crystal & system & functional & remark & defect formation energy E$_f$ for q = 0 [eV] & defect formation energy E$_f$ for q = -1 [eV] \\
\hline
Ti on Si's site near the interface of pseudomorphic Si0.75Ge0.25 on Si(001) & 2.0 Å into the Si from interface 1, at a site bonded to 4 Si, Fermi level at the VBM of Si0.75Ge0.25, against hcp Ti and Si & HISS & one site in one model; a hybrid's energy for a metal is a doubtful reference; not checked against measurements & 2.02 & 2.70 \\